Simulation summary

r²SCAN gives Ti₄Al₅ (space group I4/mmm) a calculated VBM–CBM gap of 0.0 eV.
r²SCAN gives K2InGaTe4 (space group I-4) a calculated VBM–CBM gap of 1.7 eV.
HSE06 gives the RuCo₄Ni₃ (110) surface (space group Pmm2) (film thickness 4.1 Å) a calculated VBM–CBM gap of 0.0 eV.
HSE06 gives the Au₄Ag₃Sn₂ (100) surface (space group C2/m) (film thickness 13.1 Å) a calculated VBM–CBM gap of 0.0 eV.